According to binary-encounter-Bethe (BEB) theory on G0W0 levels//ωB97X-D3(BJ), gaseous SiF3(NEt2) (name: (diethylamino)trifluorosilane) (remark: not checked against measurements) has a total electron-impact ionization cross section at 70 eV of 18.3 Å², a total electron-impact ionization cross section at 100 eV of 18.6 Å², a total electron-impact ionization cross section at 200 eV of 15.6 Å², a total electron-impact ionization cross section at 500 eV of 9.55 Å² and a total electron-impact ionization cross section at 1000 eV of 5.90 Å².

At the binary-encounter-Bethe (BEB) theory on G0W0 levels//ωB97X-D3(BJ) level, gaseous TeHF (name: fluorohydridotellurium) (remark: not checked against measurements) shows a total electron-impact ionization cross section at 70 eV of 6.41 Å², a total electron-impact ionization cross section at 100 eV of 6.17 Å², a total electron-impact ionization cross section at 200 eV of 4.87 Å², a total electron-impact ionization cross section at 500 eV of 2.87 Å² and a total electron-impact ionization cross section at 1000 eV of 1.74 Å².

According to binary-encounter-Bethe (BEB) theory on G0W0 levels//ωB97X-D3(BJ), gaseous IrF (name: iridium monofluoride) (remark: not checked against measurements) has a total electron-impact ionization cross section at 70 eV of 8.29 Å², a total electron-impact ionization cross section at 100 eV of 8.19 Å², a total electron-impact ionization cross section at 200 eV of 6.79 Å², a total electron-impact ionization cross section at 500 eV of 4.17 Å² and a total electron-impact ionization cross section at 1000 eV of 2.57 Å².

According to binary-encounter-Bethe (BEB) theory on G0W0 levels//ωB97X-D3(BJ), gaseous AsMe (name: methylarsenic) (remark: not checked against measurements) has a total electron-impact ionization cross section at 70 eV of 7.61 Å², a total electron-impact ionization cross section at 100 eV of 7.06 Å², a total electron-impact ionization cross section at 200 eV of 5.23 Å², a total electron-impact ionization cross section at 500 eV of 2.91 Å² and a total electron-impact ionization cross section at 1000 eV of 1.73 Å².

At the binary-encounter-Bethe (BEB) theory on G0W0 levels//ωB97X-D3(BJ) level, gaseous PH2(NHMe) (name: (methylamino)phosphine) (remark: not checked against measurements) shows a total electron-impact ionization cross section at 70 eV of 10.1 Å², a total electron-impact ionization cross section at 100 eV of 9.70 Å², a total electron-impact ionization cross section at 200 eV of 7.50 Å², a total electron-impact ionization cross section at 500 eV of 4.30 Å² and a total electron-impact ionization cross section at 1000 eV of 2.58 Å².

At the binary-encounter-Bethe (BEB) theory on G0W0 levels//ωB97X-D3(BJ) level, gaseous Rh(SiH3)(CO)3 (name: tricarbonyl(silyl)rhodium) (remark: not checked against measurements) shows a total electron-impact ionization cross section at 70 eV of 19.5 Å², a total electron-impact ionization cross section at 100 eV of 19.3 Å², a total electron-impact ionization cross section at 200 eV of 15.9 Å², a total electron-impact ionization cross section at 500 eV of 9.63 Å² and a total electron-impact ionization cross section at 1000 eV of 5.91 Å².

According to binary-encounter-Bethe (BEB) theory on G0W0 levels//ωB97X-D3(BJ), gaseous SnMe3Br (name: bromotrimethyltin) (remark: not checked against measurements) has a total electron-impact ionization cross section at 70 eV of 18.3 Å², a total electron-impact ionization cross section at 100 eV of 17.2 Å², a total electron-impact ionization cross section at 200 eV of 13.0 Å², a total electron-impact ionization cross section at 500 eV of 7.34 Å² and a total electron-impact ionization cross section at 1000 eV of 4.37 Å².

At the binary-encounter-Bethe (BEB) theory on G0W0 levels//ωB97X-D3(BJ) level, gaseous InMe2(NCO) (name: (isocyanato)dimethylindium) (remark: not checked against measurements) shows a total electron-impact ionization cross section at 70 eV of 15.3 Å², a total electron-impact ionization cross section at 100 eV of 15.2 Å², a total electron-impact ionization cross section at 200 eV of 12.6 Å², a total electron-impact ionization cross section at 500 eV of 7.67 Å² and a total electron-impact ionization cross section at 1000 eV of 4.74 Å².